compound & case & method & remark & nuclear quadrupole coupling constant C_Q of ¹⁷O [MHz] & η (EFG) \\
\hline
low-density amorphous InGaZnO4 (4.75 g/cm³) & O atom (bonded to 2 In, 1 Ga and 1 Zn; 2.85 Å from the defect) at an O vacancy (charge 0; the missing O was bonded to 2 In, 1 Ga and 1 Zn; nearest metals Zn at 1.8 Å, Ga at 1.9 Å, In at 2.6 Å, In at 2.6 Å and Ga at 3.3 Å) & r²SCAN & such values missed their lab check; a learned potential made the glass & 2.91 & 0.71 \\